Computed values

Fe₂N₄Sr₃ (space group Pnna, No. 52)
functional: r2SCAN
spin-wave bandwidth: 243 meV
maximum spin-wave velocity: 75 km/s

Co₄NiS₈ (space group F-43m, No. 216)
functional: r2SCAN + spin-orbit coupling
orbital magnetic moment of nickel with spins along [1 −1 1]: 0.049 μ_B
orbital magnetic moment of nickel with spins along [110]: 0.049 μ_B

In2MoO6 (space group P42/mnm), Nb on Mo's site, in the growth that favours it most
functional: r2SCAN with HSE06 band edges
defect formation energy of the 0 charge state for EF at the valence band edge: 1.39 eV
defect formation energy of the -1 charge state for EF at the valence band edge: 2.19 eV

a-SiO₂ deposited on 3C-SiC(001)
functional: r2SCAN with hybrid band edges
remark: a learned potential made the glass; this method failed its lab check
VBO (3C-SiC − SiO₂): 4.36 eV
CBM of SiO₂ above the VBM of 3C-SiC: 5.75 eV
expt.: the interface of SiO2 with SiC (3C): valence band offset = 2.9 eV (SiC's edge is the higher)